{"compound": "third transition state in the aqueous cleavage of the Si-Si bond of SiH2(OH)-SiF3 (a cluster model of silicon) by OH⁻", "system": "3 further explicit waters, etchant at 1 mol/L, associative path; at this point: 2 Si-O bonds form and H transfer", "method": "B3LYP-D4/C-PCM", "Si–Si(leaving group) distance [Å]": 4.164, "abs(ν_imag) [cm⁻¹]": 1167, "forming Si–O bond distance [Å]": 1.870, "forming bond–leaving group bond angle [deg]": 41}
{"compound": "the third transition state in the aqueous cleavage of the Si-Si bond of Si(GeH3)2(OH)-SiH3 (a cluster model of SiGe) by F⁻", "system": "3 further explicit waters, etchant at 1 mol/L, associative path; at this point: H transfer", "method": "B3LYP-D4/C-PCM", "Si–Si(leaving group) distance [Å]": 4.080, "abs(ν_imag) [cm⁻¹]": 812}
{"compound": "third transition state in the aqueous cleavage of the Si-Si bond of Si(SiH3)2(OH)-SiH3 (a cluster model of silicon) by HF2⁻", "system": "4 further explicit waters, etchant at 1 mol/L, associative path; at this point: 2 H transfers", "method": "B3LYP-D4/C-PCM", "Si–Si(leaving group) distance [Å]": 3.999, "abs(ν_imag) [cm⁻¹]": 655}
{"compound": "the second intermediate in the aqueous oxidation of the Si-Si bond of SiF3-SiH3 (a cluster model of silicon) by H2O2", "system": "3 further explicit waters, etchant at 1 mol/L, multistep oxidation; at this point: adduct", "method": "B3LYP-D4/C-PCM", "Si–Si(leaving group) distance [Å]": 2.360, "new Si–O bond length [Å]": 1.801, "entering group–reaction centre–leaving group bond angle [deg]": 87}
{"compound": "gas-phase silylation SiH2Cl2 + SiH2Cl2 → SiHCl2SiHCl2 + H2", "method": "ωB97X-D3(BJ)", "Si-Si distance (new bond in the first product) [Å]": 2.32, "Si-Si Mayer bond order (new bond in the first product)": 0.90, "Si Hirshfeld charge (reaction site, first product) [e]": 0.26, "bond length d_H-H (new bond in product 2) [Å]": 0.76, "Mayer BO (new H-H bond, product 2)": 1.00}
{"compound": "intermediate in the aqueous oxidation of the Si-Si bond of Si(SiH3)(OH)2-SiH3 (a cluster model of silicon) by H2O2 with HCl", "system": "3 further explicit waters, etchant at 1 mol/L, its parts already together, multistep oxidation; at this point: adduct", "method": "B3LYP-D4/C-PCM", "Si–Si(leaving group) distance [Å]": 2.352}
{"compound": "second transition state in the aqueous cleavage of the Si-Si bond of Si(OSiH3)(SiH3)2-SiH3 (a cluster model of silicon under its native oxide) by HF2⁻", "system": "3 further explicit waters, etchant at 1 mol/L, direct path with no adduct; at this point: 2 H transfers", "method": "B3LYP-D4/C-PCM", "Si–Si(leaving group) distance [Å]": 4.084, "abs(ν_imag) [cm⁻¹]": 758}
{"compound": "first intermediate in the aqueous cleavage of the Si-Si bond of Si(OH)3-SiH3 (a cluster model of silicon) by OH⁻", "system": "no further explicit waters, etchant at 1 mol/L, associative path; at this point: adduct", "method": "B3LYP-D4/C-PCM", "Si–Si(leaving group) distance [Å]": 2.370}
{"compound": "second intermediate in the aqueous cleavage of the Si-Si bond of SiH2(SiH3)-SiH3 (a cluster model of silicon) by OH⁻", "system": "3 further explicit waters, etchant at 1 mol/L, associative path; at this point: with the bond broken and a new group on the center", "method": "B3LYP-D4/C-PCM", "Si–Si(leaving group) distance [Å]": 4.164, "new Si–O bond length [Å]": 1.662, "entering group–reaction centre–leaving group bond angle [deg]": 43}
{"compound": "third transition state in the aqueous cleavage of the Si-Si bond of Si(OH)-Si across the dimer of a nine-atom cage cut from Si(100) and capped with H (a cluster model of silicon) by F⁻", "system": "3 further explicit waters, etchant at 1 mol/L, associative path; at this point: H transfer", "method": "B3LYP-D4/C-PCM", "Si–Si(leaving group) distance [Å]": 3.941, "abs(ν_imag) [cm⁻¹]": 1028}
{"compound": "transition state in the aqueous cleavage of the Si-Si bond of SiH3-SiH3 (a cluster model of silicon) by HF with HCl", "system": "3 further explicit waters, etchant at 1 mol/L, its parts already together, direct path with no adduct; at this point: Si-F forms, Si-Si breaks and 2 H transfers", "method": "B3LYP-D4/C-PCM", "Si–Si(leaving group) distance [Å]": 2.656, "abs(ν_imag) [cm⁻¹]": 150, "forming Si–F bond distance [Å]": 1.785, "forming bond–leaving group bond angle [deg]": 169}
{"compound": "second intermediate in the aqueous cleavage of the Si-Si bond of Si(OH)-Si across the dimer of a nine-atom cage cut from Si(100) and capped with H (a cluster model of silicon) by HF2⁻", "system": "3 further explicit waters, etchant at 1 mol/L, associative path; at this point: with the bond broken and a new group on the center", "method": "B3LYP-D4/C-PCM", "Si–Si(leaving group) distance [Å]": 4.048, "new Si–F bond length [Å]": 1.639, "entering group–reaction centre–leaving group bond angle [deg]": 153}
{"compound": "second transition state in the aqueous cleavage of the Si-Si bond of Si(SiH3)F2-SiH3 (a cluster model of silicon) by water (helped by ethylenediamine)", "system": "3 further explicit waters, etchant at 1 mol/L, associative path; at this point: H transfer", "method": "B3LYP-D4/C-PCM", "Si–Si(leaving group) distance [Å]": 2.354, "abs(ν_imag) [cm⁻¹]": 854}
{"compound": "the first transition state in the aqueous oxidation of the Si-Si bond of SiF-Si under the dimer of a nine-atom cage cut from Si(100) and capped with H (a cluster model of silicon) by H2O2", "system": "3 further explicit waters, etchant at 1 mol/L, multistep oxidation; at this point: Si-O forms and H transfer", "method": "B3LYP-D4/C-PCM", "Si–Si(leaving group) distance [Å]": 2.362, "abs(ν_imag) [cm⁻¹]": 200, "forming Si–O bond distance [Å]": 1.932, "forming bond–leaving group bond angle [deg]": 92}
{"compound": "intermediate in the aqueous cleavage of the Si-Si bond of SiH-Si under the dimer of a nine-atom cage cut from Si(100) and capped with H (a cluster model of silicon) by water", "system": "3 further explicit waters, in pure water, direct path with no adduct; at this point: with the bond broken and a new group on the center", "method": "B3LYP-D4/C-PCM", "Si–Si(leaving group) distance [Å]": 4.004, "new Si–O bond length [Å]": 1.685, "entering group–reaction centre–leaving group bond angle [deg]": 50}
{"compound": "intermediate in the aqueous cleavage of the Si-Si bond of Si(SiH3)(OH)2-SiH3 (a cluster model of silicon) by HF", "system": "3 further explicit waters, etchant at 1 mol/L, associative path; at this point: adduct", "method": "B3LYP-D4/C-PCM", "Si–Si(leaving group) distance [Å]": 2.356, "new Si–F bond length [Å]": 1.793, "entering group–reaction centre–leaving group bond angle [deg]": 86}
{"compound": "second transition state in the aqueous oxidation of the Si-Si bond of Si(OH)2F-SiH3 (a cluster model of silicon) by H2O2", "system": "3 further explicit waters, etchant at 1 mol/L, multistep oxidation; at this point: Si-O forms, Si-Si breaks, O-O breaks and H transfer", "method": "B3LYP-D4/C-PCM", "Si–Si(leaving group) distance [Å]": 2.445, "abs(ν_imag) [cm⁻¹]": 474}
{"compound": "first intermediate in the aqueous cleavage of the Si-Si bond of SiH2(SiH3)-SiH3 (a cluster model of silicon) by OH⁻ with N(CH3)4⁺", "system": "3 further explicit waters, etchant at 1 mol/L, its parts already together, associative path; at this point: adduct", "method": "B3LYP-D4/C-PCM", "Si–Si(leaving group) distance [Å]": 2.347, "new Si–O bond length [Å]": 1.861, "entering group–reaction centre–leaving group bond angle [deg]": 96}
{"compound": "third transition state in the aqueous cleavage of the Si-Si bond of Si(SiH3)F2-SiH3 (a cluster model of silicon) by OH⁻", "system": "3 further explicit waters, etchant at 1 mol/L, associative path; at this point: 2 H transfers", "method": "B3LYP-D4/C-PCM", "Si–Si(leaving group) distance [Å]": 4.150, "abs(ν_imag) [cm⁻¹]": 1185}
{"compound": "second transition state in the aqueous oxidation of the Si-Si bond of Si(SiH3)F2-SiH3 (a cluster model of silicon) by peracetic acid with HF", "system": "3 further explicit waters, etchant at 1 mol/L, its parts already together, multistep oxidation; at this point: Si-O forms, Si-Si breaks, O-O breaks and H transfer", "method": "B3LYP-D4/C-PCM", "Si–Si(leaving group) distance [Å]": 2.416, "abs(ν_imag) [cm⁻¹]": 402}
{"compound": "intermediate in the aqueous oxidation of the Si-Si bond of Si(SiH3)(OH)F-SiH3 (a cluster model of silicon) by peracetic acid", "system": "3 further explicit waters, etchant at 1 mol/L, multistep oxidation; at this point: adduct", "method": "B3LYP-D4/C-PCM", "Si–Si(leaving group) distance [Å]": 2.364}
{"compound": "third transition state in the aqueous cleavage of the Si-Si bond of Si(SiH3)2(OH)-SiH3 (a cluster model of silicon) by OH⁻ with N(CH3)4⁺", "system": "3 further explicit waters, etchant at 1 mol/L, its parts already together, associative path; at this point: H transfer", "method": "B3LYP-D4/C-PCM", "Si–Si(leaving group) distance [Å]": 4.061, "abs(ν_imag) [cm⁻¹]": 1019}
{"compound": "second intermediate in the aqueous oxidation of the Si-Si bond of SiH2-SiH2 in the ring SiH2(SiH2)3 (a cluster model of amorphous silicon) by HO2⁻", "system": "3 further explicit waters, etchant at 1 mol/L, multistep oxidation; at this point: with the bond broken and nothing in its place", "method": "B3LYP-D4/C-PCM", "Si–Si(leaving group) distance [Å]": 4.333}
{"compound": "the intermediate in the aqueous cleavage of the Si-Si bond of Si(AsH2)(SiH3)(OH)-SiH3 (a cluster model of silicon with arsenic) by F⁻", "system": "3 further explicit waters, etchant at 1 mol/L, associative path; at this point: adduct", "method": "B3LYP-D4/C-PCM", "Si–Si(leaving group) distance [Å]": 2.352, "new Si–F bond length [Å]": 1.800, "entering group–reaction centre–leaving group bond angle [deg]": 93}